EAM (force field) run on tetragonal Ni2CuTi5 (No. 123) finished: mean atomic volume = 15 A^3/atom
PET-OMat-S (machine-learned potential) run on rhombohedral Ga4HgAs4S (No. 160), -2.4% biaxial strain in the (10-10) plane finished: mean atomic volume = 24 A^3/atom